{"compound": "rock-salt HfN", "observed": "shear modulus 202 GPa (cubic), Young's modulus 464 GPa (NaCl type), C11 679 GPa (rock salt), C12 119 GPa (rock salt), C44 150 GPa (rock salt)", "method": "r²SCAN", "average DOS within approximately ±0.4 eV of the Fermi level [states/eV per atom]": 0.297, "G_VRH [GPa]": 169.0, "modulus of elasticity (Hill average) [GPa]": 425.0, "single-crystal elastic constant C11 [GPa]": 626.9, "single-crystal elastic constant C12 [GPa]": 124.8, "single-crystal elastic constant C44 [GPa]": 129.0}
{"compound": "Sr", "space_group": "Im-3m", "system": "Cs substituting for Sr, 3.12% Cs", "method": "GGA-PBEsol", "remark": "doubtful: the average over energy may be far from the value at the Fermi level itself, and can even change the other way", "average DOS within approximately ±0.4 eV of the Fermi level [states/eV per atom]": 1.293}
{"compound": "hcp Ag", "space_group": "P63/mmc", "system": "neutral Ag vacancy, 36-atom cell", "method": "GGA-PBE", "remark": "doubtful", "average DOS within approximately ±0.4 eV of the Fermi level [states/eV per atom]": 0.290}
{"compound": "WS2", "space_group": "Pmn21", "method": "PBE+D3(BJ)", "average DOS within approximately ±0.4 eV of the Fermi level [states/eV per atom]": 0.296}
{"compound": "monoclinic ordered TiSi0.5Ge0.5", "space_group": "C2/m", "system": "neutral Ti antisite on the Ge site, under +2.4% of biaxial strain in the (001) plane (on the ordered crystal's own axes), 36-atom cell", "method": "GGA-PBEsol", "average DOS within approximately ±0.4 eV of the Fermi level [states/eV per atom]": 0.727}
{"compound": "HfSi2", "space_group": "C2/c", "system": "Al substituting for Si (next to 4 Hf and 4 Si), 1 in 20", "method": "r²SCAN", "average DOS within approximately ±0.4 eV of the Fermi level [states/eV per atom]": 0.197}
{"compound": "A15 Mo3Al", "space_group": "Pm-3n", "system": "Mn dopant on an Al site, 25% Mn", "method": "AM05", "average DOS within approximately ±0.4 eV of the Fermi level [states/eV per atom]": 0.646, "spin polarization around the Fermi energy [%]": 15.09, "total spin moment m_s of the cell [Bohr magnetons]": 2.84, "maximum local spin moment [Bohr magnetons]": 2.386}
{"compound": "trigonal tantalum tungsten molybdenum phosphide (TaWMoP3)", "space_group": "P3m1", "system": "neutral Ta antisite on the Mo site, 24-atom cell", "method": "GGA-PBE", "average DOS within approximately ±0.4 eV of the Fermi level [states/eV per atom]": 0.379}
{"compound": "rhombohedral ordered Hf0.6Zr0.4N", "space_group": "R-3m", "system": "O dopant on a N site (site 1 of 3), 20% O", "method": "GGA-PBEsol", "average DOS within approximately ±0.4 eV of the Fermi level [states/eV per atom]": 0.339}
{"compound": "tetragonal copper iron selenide (CuFeSe2)", "space_group": "P-42m", "system": "neutral vacant Fe site, 32-atom cell", "method": "GGA-PBEsol", "average DOS within approximately ±0.4 eV of the Fermi level [states/eV per atom]": 0.492, "spin polarization around the Fermi energy [%]": 15.85, "total spin moment m_s of the cell [Bohr magnetons]": 2.4, "maximum local spin moment [Bohr magnetons]": 2.789}
{"compound": "fluorite-type CoSi2", "space_group": "Fm-3m", "system": "neutral Si interstitial, 24-atom cell", "method": "LDA", "average DOS within approximately ±0.4 eV of the Fermi level [states/eV per atom]": 0.220}
{"compound": "HfZrTi2VN5", "space_group": "Imm2", "method": "GGA-PBEsol", "average DOS within approximately ±0.4 eV of the Fermi level [states/eV per atom]": 0.506, "spin polarization around the Fermi energy [%]": 8.51, "maximum local spin moment [Bohr magnetons]": 0.402, "enthalpy of mixing ΔH_mix from the Imm2 end members Zr2Ti2VN5 and Hf2Ti2VN5 [meV/atom]": -0.671}
{"compound": "tetragonal Pb2Cd2Se3S", "space_group": "I4/mmm", "method": "LDA", "average DOS within approximately ±0.4 eV of the Fermi level [states/eV per atom]": 0.168}
{"compound": "rhombohedral CuZn intermetallic", "space_group": "R-3m", "method": "r²SCAN", "average DOS within approximately ±0.4 eV of the Fermi level [states/eV per atom]": 0.264}
{"compound": "CaF2-type PtGa2", "method": "WC", "remark": "doubtful", "average DOS within approximately ±0.4 eV of the Fermi level [states/eV per atom]": 0.446}
{"compound": "rhombohedral Ti2CN", "space_group": "R-3m", "system": "S dopant on a N site, 1 in 7", "method": "GGA-PBEsol", "average DOS within approximately ±0.4 eV of the Fermi level [states/eV per atom]": 0.333}
{"compound": "Zr2AlN MAX phase", "system": "O dopant on a N site, 1 in 8", "method": "LDA", "average DOS within approximately ±0.4 eV of the Fermi level [states/eV per atom]": 0.393}
{"compound": "orthorhombic nickel indium bismuth antimonide (Ni6In2BiSb)", "space_group": "Pmm2", "method": "r²SCAN", "average DOS within approximately ±0.4 eV of the Fermi level [states/eV per atom]": 0.544}
{"compound": "orthorhombic Ta3Al5 intermetallic", "space_group": "Pmmm", "system": "Zr dopant on a Ta site (next to 10 Al and 2 Ta), under +1.2% of biaxial strain in the (010) plane, 16.7% Zr", "method": "LDA", "average DOS within approximately ±0.4 eV of the Fermi level [states/eV per atom]": 0.480}
{"compound": "monoclinic SnGeC2Si8", "space_group": "Cm", "method": "r²SCAN", "average DOS within approximately ±0.4 eV of the Fermi level [states/eV per atom]": 0.137, "maximum zone-centre phonon frequency ω_max of the modelled cell [cm-1]": 679.6}
{"compound": "trigonal NbW2CN2", "space_group": "P3m1", "method": "LDA", "average DOS within approximately ±0.4 eV of the Fermi level [states/eV per atom]": 0.291}
{"compound": "orthorhombic MgY2NiAg intermetallic", "space_group": "Cmmm", "method": "LDA", "average DOS within approximately ±0.4 eV of the Fermi level [states/eV per atom]": 0.711}
{"compound": "tetragonal hafnium tantalum niobium carbide (HfTa2NbC4)", "space_group": "I4/mmm", "system": "neutral Nb antisite on the Ta site, 32-atom cell", "method": "GGA-PBEsol", "average DOS within approximately ±0.4 eV of the Fermi level [states/eV per atom]": 0.293}
{"compound": "monoclinic ScNb3Re2 intermetallic", "space_group": "Cm", "method": "r²SCAN", "average DOS within approximately ±0.4 eV of the Fermi level [states/eV per atom]": 0.507}
{"compound": "orthorhombic PtSi", "space_group": "Pnma", "system": "neutral vacant Si site, 32-atom cell", "method": "GGA-PBEsol", "average DOS within approximately ±0.4 eV of the Fermi level [states/eV per atom]": 0.226}
{"compound": "tetragonal MgIn3 intermetallic", "space_group": "I4/mmm", "system": "Cd dopant on an In site (site 1 of 2), 1 in 27", "method": "GGA-PBE", "average DOS within approximately ±0.4 eV of the Fermi level [states/eV per atom]": 0.454}
{"compound": "cubic ordered LuSe0.25S0.75", "space_group": "Pm-3m", "method": "PBEsol+D3(BJ)", "average DOS within approximately ±0.4 eV of the Fermi level [states/eV per atom]": 0.412}
{"compound": "orthorhombic GaAlNP", "space_group": "Pmm2", "system": "neutral N self-interstitial, 32-atom cell", "method": "GGA-PBEsol", "remark": "doubtful", "average DOS within approximately ±0.4 eV of the Fermi level [states/eV per atom]": 0.102}
{"compound": "TaTe2", "space_group": "P63/mmc", "system": "Se substituting for Te, 1 in 16", "method": "optB88-vdW", "remark": "doubtful: the cells may differ in a second way, such as a distortion that only some of them made, so their differences needn't come from the stated change", "average DOS within approximately ±0.4 eV of the Fermi level [states/eV per atom]": 0.608}
{"compound": "tetragonal rhodium nickel arsenide (RhNiAs)", "space_group": "P4/nmm", "method": "LAK", "average DOS within approximately ±0.4 eV of the Fermi level [states/eV per atom]": 0.213}
{"compound": "monoclinic Hf6Al2CN", "space_group": "C2/m", "system": "neutral Al antisite on the Hf site (next to 1 C and 1 N), 30-atom cell", "method": "r2SCAN+D3(BJ)", "average DOS within approximately ±0.4 eV of the Fermi level [states/eV per atom]": 0.489}
{"compound": "tetragonal niobium carbide (NbC)", "space_group": "I4/mmm", "system": "N dopant on a C site, under +1.6% of biaxial strain in the (001) plane, 1 in 16", "method": "LAK", "average DOS within approximately ±0.4 eV of the Fermi level [states/eV per atom]": 0.341}